Computed values

Compound & Symmetry & Case & Theory & Calculated band gap [eV] \\
\hline
Au3In2Bi2 & C2/m & - & mBEEF & 0.00 \\
Ni5In & Cmmm & (100) surface, 7.3 Å film & DFT-HSE06 & 0.00 \\
La2Rh2Au & P4/mbm & (100) surface, 3.7 Å film & DFT-HSE06 & 0.00 \\
monoclinic In6BiSb2Se3 & C2/m, No. 12 & - & HSE12s+SOC & 0.00 \\
tetragonal Y3ScAl4 & P4/mmm, No. 123 & (110) facet, 4.9 Å thick layer & r2SCAN+D3(BJ)-ATM & 0.00 \\
rhombohedral Ba3W2O9 & R-3c, No. 167 & - & GAM & 3.52 \\
monoclinic Ga4TeSeS2 & Pm, No. 6 & - & GW (G0W0@r2SCAN) & 2.13 \\
tetragonal BaGeAs2 & I-42d, No. 122 & (110) facet, 10.5 Å thick layer & DFT-HSE06 & 1.46 \\
SrPdAl3 & I4mm & (100) surface, 13.0 Å film & HSEsol & 0.00 \\
monoclinic Nb3Ni5Sb5 & C2, No. 5 & (100) facet, 9.2 Å thick layer & DFT-r2SCAN & 0.00 \\
trigonal Sn2TeS6 & P-31m, No. 162 & - & HSE06+D3 & 1.49 \\
NiCu2Sn4 & R-3m & (0001) surface, 8.8 Å film & HSE12s & 0.00 \\
tetragonal LaPbO & P4/nmm, No. 129 & - & HISS & 0.00 \\
hexagonal Y2RuFe3 & P63/mmc, No. 194 & - & HSEsol & 0.00 \\
orthorhombic InAl2Sb3 & Imm2, No. 44 & (010) facet, 20.0 Å thick layer & DFT-PBEsol & 0.51 \\
CdZnTe2 & Pmc21 & (110) surface, 7.7 Å film & DFT-HSE06 & 2.36 \\